Simulation summary

1. a single Pd adatom at a close-packed step of fcc Co(100): RPBE distance to the nearest Co atom at the step's foot 2.59 angstrom, QTAIM charge at the foot of the step -0.33 e, Hirshfeld spin moment, absolute value, at the step's foot 0.30 μB